Calculated properties

BiSbSe2Te (space group R3m, No. 160) by r2SCAN+rVV10 → E_exf 20.5 meV/Å^2